We ran r2SCAN+rVV10 and r2SCAN on Mg2Ga2S5 [P-3m1] and found that its frequency of the strongest IR mode is 276 cm^-1, its intensity of the strongest IR band is 1802 km/mol, its sum of infrared (IR) band intensities is 3491 km/mol and its wavenumber of the highest-lying longitudinal polar phonon is 472 cm^-1.